## IrY4I5 (space group No. 12)
PBEsol, from the Fermi surface results
mean plasma energy ħω_p: 1.09 eV

## HgLaO2F (space group No. 62)
r2SCAN meta-GGA results
magnetic moment: 0.00 Bohr magnetons per atom

## MnK2Te2 (space group No. 72)
r2SCAN+rVV10 results
ΔHf: -1.07 eV per atom

## TaAgO3 (space group No. 167)
HSE06 hybrid DFT results
ΔHf: -2.09 eV per atom